1. In₇GaSe₈ in Cm, monoclinic, sheet, 1L nanosheet: rVV10 electron affinity 4.7 eV
2. CsRb4I5 in R-3m, (11-20) surface, 10.4 Å film: LDA electron affinity 2.2 eV
3. In₂HfSe₃ in P2₁/m, monoclinic, sheet, 2 layers thick: r2SCAN+rVV10 electron affinity 3.7 eV
4. In3Ga2P2Sb3 in R3m, (11-20) surface, 8.6 Å film: r2SCAN+D4 electron affinity 3.9 eV
5. Pb₂O₃ in R3̄, rhombohedral, (112̄0) face, 8.6 Å thick layer: PBEsol electron affinity 4.9 eV
6. Ga4BP5 in R3m, (11-20) surface, 3.7 Å film: PBEsol electron affinity 3.9 eV
7. Al₃BNP₃ in Cm, monoclinic, (010) face, 8.7 Å thick layer: PBEsol electron affinity 4.5 eV
8. Co₄InO₈ in F4̄3m, cubic, (001) face, 12.2 Å thick layer: HSE06 (remark: doubtful: differences from other cells or methods may come from unequal k-meshes, smearings or other settings) electron affinity 5.3 eV
9. In5As2Sb3 in Cm, (010) surface, 9.0 Å film: EV93 electron affinity 3.4 eV
10. PdCuBr₆ in C2/m, monoclinic, sheet, 1L nanosheet: r2SCAN+rVV10 electron affinity 6.0 eV
11. SiSSe in P2₁/c, monoclinic, sheet, 2 layers thick: LAK electron affinity 3.0 eV
12. Mn₂CoO₆ in C2/m, monoclinic, sheet, 1L nanosheet: HSE06+D3(BJ) (remark: not the ground state) electron affinity 6.7 eV